DFT results

Compound & Symmetry & Case & Theory & Remark & E_surf [J/m2] \\
\hline
ZrRuIrAl & F-43m & (110) surface, 8.8 Å film & revTPSS & doubtful: it includes the strain energy of another functional's geometry & 2.55 \\
NiAs-type PdTe & - & (101̄0)-oriented surface, film thickness 14.4 Å & r2SCAN+rVV10 & doubtful: it includes the strain energy of another functional's geometry & 0.67 \\
CaAu2Al & R-3m & (11-20) surface, 4.5 Å film & MACE-MPA-0 (machine-learned potential) & - & 0.74 \\
Al₃AuRu₂ & #123 & (110)-oriented surface, film thickness 10.9 Å & DFT (r2SCAN) & - & 1.84 \\
WTa₂ & #63 & (110)-oriented surface, film thickness 9.4 Å & hybrid DFT (HSE06) & doubtful: it includes the strain energy of another functional's geometry & 3.35 \\
LuSeO₃F & #11 & (010)-oriented surface, film thickness 13.8 Å & hybrid DFT (HSE06) & doubtful: the cells may differ in a second way, such as a distortion that only some of them made, so their differences needn't come from the stated change & 0.43 \\
LaRhNiSnSb & P4/nmm & (100) surface, 6.6 Å film & SevenNet-l3i5 (machine-learned potential) & - & 0.89 \\
Bi₂Ti₆N & #164 & (0001)-oriented surface, film thickness 19.2 Å & HISS & doubtful: it includes the strain energy of another functional's geometry & 1.71 \\
AuPtLaSi₂ & #129 & (100)-oriented surface, film thickness 12.9 Å & DFT (PBEsol) & - & 1.46 \\
AgOF & #12 & (010)-oriented surface, film thickness 7.2 Å & hybrid DFT (HSE06) & doubtful: it includes the strain energy of another functional's geometry & 0.12 \\
Fe₄YSi₂ & #136 & (100)-oriented surface, film thickness 3.5 Å & MS-B86bl & doubtful: it includes the strain energy of another functional's geometry & 2.09 \\
Ga₂Zr₂Hf & #127 & (100)-oriented surface, film thickness 10.8 Å & DFT-LDA & doubtful: it includes the strain energy of another functional's geometry & 2.35 \\
Sr2VN3 & C2/c & (001) surface, 12.2 Å film & hybrid DFT (HSE06) & - & 0.97 \\
SrInP & Pnma & (100) surface, 11.1 Å film & DFT-LDA & - & 0.94 \\
Co₂NbSc & #123 & (110)-oriented surface, film thickness 8.6 Å & DFT (r2SCAN) & doubtful: it includes the strain energy of another functional's geometry & 2.04 \\
CaGeO₃ & #15 & (001)-oriented surface, film thickness 5.4 Å & hybrid DFT (HSE06) & - & 0.87 \\